First-principles data

compound & system & method & remark & result \\
\hline
In-Ga-Zn oxide (amorphous, 1:1:2 metal atomic ratio) & metal with a share of the trapped electrons at an O vacancy holding one H (charge -1; with two electrons trapped on metals) & r2SCAN ΔSCF & not checked against measurements; a learned potential made the glass; most sites may ionize in a larger cell; some sites include a lasting rearrangement of the glass; most sites are probably less stable than at charge +1 & site-to-site variation (1σ) in the Zn 2p core-level shift across the 14 sites where the atom in question is Zn 0.27 eV \\
amorphous Ga-Zn oxide (Ga:Zn = 1:1) & nearest metal to an H on metal at interstitial H (charge -1) & HSE06 ΔSCF on r2SCAN geometries & not checked against measurements; a learned potential made the glass; some sites aren't minima in HSE06; some sites include a lasting rearrangement of the glass; most sites probably have a lower form & site-to-site variation (1σ) in the Zn 2p core-level shift across the 25 sites where the atom in question is Zn 0.32 eV \\
amorphous InZnO_x (In/Zn = 1/5) & metal atom (of those within 4 Å) whose 1s level changes most at an O vacancy (charge +2) & HSE06 ΔSCF on r2SCAN geometries & not checked against measurements; a learned potential made the glass; some sites aren't minima in HSE06; some sites include a lasting rearrangement of the glass & site-to-site variation (1σ) in the Zn 2p core-level shift across the 24 sites where the atom in question is Zn 0.34 eV \\